Computed values

C$_{16}$H$_{11}$OCl [P1] | r2SCAN+rVV10 | m$_e$* 9.30 m_e
Rb$_3$TlBr$_4$ [I4/mmm] | r2SCAN+rVV10 | m$_e$* 0.63 m_e
Ba$_2$GeS$_4$ [Ama2] | r2SCAN+rVV10 | m$_e$* 0.65 m_e
Li$_6$NBr$_2$Cl [I4/m] | r²SCAN | m$_e$* 0.39 m_e
K2Cu2USe4 [C2/m, monoclinic] | r2SCAN+rVV10 | m$_e$* 11.00 m_e
RbKZnSn [P2$_1$/m] | r²SCAN | m$_e$* 0.86 m_e
RbAl3P6O20 [C2221] | r²SCAN | m$_e$* 0.52 m_e
Mg$_2$CrO$_4$ [C2/c] | r2SCAN+U | m$_e$* 2.80 m_e